DFT results

[r2SCAN+rVV10] O2 on unpassivated, bare Ru(0001), molecular adsorption, coverage 0.99 nm⁻² (remark: a lower site may have been missed; at best metastable, as a reacted form is lower in r2SCAN+rVV10): q_ads (Bader, net) = -0.94 e, ΔΦ = 0.24 eV, adsorbate spin magnetic moment from Hirshfeld partitioning (absolute value) = 0.00 μ_B
[r2SCAN+rVV10] Ta(NMe2)5 adsorbed on bare Mo(110), coverage 0.89 per nm², intact (remark: partly dissociated, with a bond stretched by over 18%; at best metastable, as a reacted form is lower in r2SCAN+rVV10): q_ads (Bader, net) = -0.99 e, ΔΦ = -1.68 eV